Calculated properties

B at the (10-11)[1-210] symmetric tilt grain boundary in hcp Ru, interstitial, 7.6 solute atoms/nm² by PBEsol + Landauer transport (remark: the same calculation in r2SCAN missed its lab check on pure metals' clean boundaries; the solute changed the boundary's structure; may not be converged) → additional specific resistance due to the solute 0.25 fΩ m², resistance-area product 0.534 fΩ m², electron reflection coefficient R (mean) 46.3 %, Landauer conductance per unit area 0.8677 ×10¹⁵ S/m²
silicon at a coherent Σ3 (111)[1-10] twin boundary in face-centered cubic iridium, dopant on Ir site, 3.12 dopant atoms/nm² by LAK + Landauer transport (remark: the same calculation in r2SCAN missed its lab check on pure metals' clean boundaries; may not be converged) → additional specific resistance due to the solute 0.319 fΩ m², resistance-area product 0.419 fΩ m², electron reflection coefficient R (mean) 43.7 %, Landauer conductance per unit area 1.044 ×10¹⁵ S/m²
Co at the Σ5 (210)[001] symmetric tilt grain boundary in fcc Cu, dopant on Cu site, 3.5 dopant atoms/nm² by LDA + Landauer transport (remark: the same calculation in r2SCAN missed its lab check on pure metals' clean boundaries; the solute hardly binds there; the solute's site lies off the boundary plane; the functionals differ widely on the added resistance; what a magnetic solute adds depends strongly on the functional) → additional specific resistance due to the solute 0.245 fΩ m², resistance-area product 0.383 fΩ m², electron reflection coefficient R (mean) 30.7 %, Landauer conductance per unit area 0.8036 ×10¹⁵ S/m²
Sn substituting for Ti at the (011) twin boundary in C54 TiSi2, 0.88 solute atoms per nm², with a the shortest axis and c the longest by LAK + Landauer transport (remark: the same calculation in r2SCAN missed its lab check on pure metals' clean boundaries; may not be converged) → additional specific resistance due to the solute 0.377 fΩ m², resistance-area product 1.19 fΩ m², electron reflection coefficient R (mean) 42.3 %, Landauer conductance per unit area 0.3550 ×10¹⁵ S/m²
S_Cu substitution at the (101)[010] STGB in θ-CuAl2, solute coverage 4.34 atoms/nm² by PBEsol + Landauer transport (remark: the same calculation in r2SCAN missed its lab check on pure metals' clean boundaries; a lower structure of the clean boundary exists; the solute changed the boundary's structure; may not be converged) → additional specific resistance due to the solute 0.787 fΩ m², resistance-area product 1.42 fΩ m², electron reflection coefficient R (mean) 59.0 %, Landauer conductance per unit area 0.4145 ×10¹⁵ S/m²
bcc Mo asymmetric Σ27 35.4° (1 -4 1)/(-11 -4 5) grain boundary with interstitial C, MLIP stability rank 57/67 (rank 1 most stable), solute coverage 0.79 atoms/nm² by r2SCAN + Landauer transport (remark: this method missed its lab check on pure metals' clean boundaries) → additional specific resistance due to the solute 0.033 fΩ m², resistance-area product 0.977 fΩ m², average electron reflection coefficient, incident from the (1 -4 1) grain 54.7 %, average electron reflection coefficient, incident from the (-11 -4 5) grain 54.0 %, Landauer conductance per unit area 0.5565 ×10¹⁵ S/m²
S at the asymmetric 104° grain boundary (2 -3 5)/(-1 0 -1) in MnP-type NiSi, lowest arrangement found, 3.16 solute atoms per nm² by LAK + Landauer transport (remark: the same calculation in r2SCAN missed its lab check on pure metals' clean boundaries; the solute changed the boundary's structure; a lower structure may exist; may not be converged) → additional specific resistance due to the solute 0.29 fΩ m², resistance-area product 2.30 fΩ m², average electron reflection coefficient, incident from the (2 -3 5) grain 56.3 %, average electron reflection coefficient, incident from the (-1 0 -1) grain 59.3 %, Landauer conductance per unit area 0.2510 ×10¹⁵ S/m²
Co substituting for Si at the asymmetric 61.9° grain boundary (1 -5 5)/(-7 -1 1) (Σ17) in fluorite CoSi2, antisites at 1.98 at./nm² in the lowest-energy distribution found by PBEsol + Landauer transport (remark: the same calculation in r2SCAN missed its lab check on pure metals' clean boundaries; includes any change in the boundary's own structure; may depend on the cell's size; without spin, though a magnetic state lies lower; may not be converged) → additional specific resistance due to the solute -0.010 fΩ m²
Si substituting for Sc at the Σ5 (310)[001] symmetric tilt grain boundary in L12 Al3Sc, 0.95 solute atoms per nm² by LAK + Landauer transport (remark: the same calculation in r2SCAN missed its lab check on pure metals' clean boundaries; may not be converged) → additional specific resistance due to the solute 0.1 fΩ m², resistance-area product 1.91 fΩ m², electron reflection coefficient R (mean) 52.4 %, Landauer conductance per unit area 0.2747 ×10¹⁵ S/m²
NiAl (CsCl structure) Σ3 (111)[1-10] STGB containing interstitial C, solute coverage 7.04 atoms/nm² by r2SCAN + Landauer transport (remark: this method missed its lab check on pure metals' clean boundaries; may not be converged) → additional specific resistance due to the solute 0.356 fΩ m², resistance-area product 1.06 fΩ m², electron reflection coefficient R (mean) 53.3 %, Landauer conductance per unit area 0.5044 ×10¹⁵ S/m²
substitutional Ru on the Al site at the Σ7(321)[-111] symmetric tilt grain boundary in CsCl-type RuAl, solute coverage 3.0 atoms/nm² by r2SCAN + Landauer transport (remark: this method missed its lab check on pure metals' clean boundaries; may not be converged) → additional specific resistance due to the solute 0.23 fΩ m², resistance-area product 1.35 fΩ m², electron reflection coefficient R (mean) 64.8 %, Landauer conductance per unit area 0.4815 ×10¹⁵ S/m²
P at the Σ11 (113)[1-10] symmetric tilt grain boundary in fcc Rh, interstitial, 1.19 solute atoms/nm² by LAK + Landauer transport (remark: the same calculation in r2SCAN missed its lab check on pure metals' clean boundaries; may not be converged) → additional specific resistance due to the solute 0.037 fΩ m², resistance-area product 0.223 fΩ m², electron reflection coefficient R (mean) 34.6 %, Landauer conductance per unit area 1.553 ×10¹⁵ S/m²
substitutional Ag on the Si site at the (112)[1-10] symmetric tilt grain boundary of C11b MoSi2, solute coverage 1.22 atoms/nm² by PBEsol + Landauer transport (remark: the same calculation in r2SCAN missed its lab check on pure metals' clean boundaries; may not be converged; sensitive to the cell, as the crystal has few channels) → additional specific resistance due to the solute 0.9 fΩ m², resistance-area product 14.6 fΩ m², electron reflection coefficient R (mean) 67.8 %, Landauer conductance per unit area 0.04649 ×10¹⁵ S/m²